First-principles data

Crystal & System & Functional & Remark & net Bader charge of the aluminum atom under attack [e] & net Bader charge on the departing O [e] & net Bader charge on the reacting molecule's Cl [e] & Atoms-in-molecules (AIM) net charge of the transferred hydrogen [e] \\
\hline
glassy Al$_3$O$_3$N & reaction Al-O + HCl → Al-Cl + H-O of one molecule with one Al-O bond, product state, one 1.7 Å Al–O bond chosen for a low-energy product, attacked Al bonded to 4 O, leaving O bonded to 2 Al at 166° to the reacting bond & r2SCAN+rVV10 & a learned potential made the glass; other bonds change too; the molecule falls apart with no barrier; the attacked bond doesn't fully break & 2.50 & -1.51 & -0.85 & 0.64 \\